Calculations on the reaction Mo(CO)6 → Mo(CO)5* + CO at a full inhibitor layer of benzotriazole (bound by benzotriazole + OH* → C6H4N3* + H2O; 2.1 per nm²), less one molecule per cell, on amorphous SiO₂ surface with an OH density of 4.1 nm⁻² (1.45 nm² surface unit cell) with optB88-vdW//r²SCAN+rVV10 (remark: not checked against measurements; one patch of a glass that a learned potential made; the reference layer relaxed to a lower form; the slab has a lower form) yield a transition-state energy relative to the separated reactants of 0.52 eV, an activation energy from the adsorbed state of 1.29 eV, a change in transition-state energy due to the inhibitor (inhibited − uninhibited, most favorable site on each) of 0.38 eV, an E(adsorbed products) − E(separated reactants) of -0.11 eV and a ΔE, separated reactants → separated products of 0.26 eV.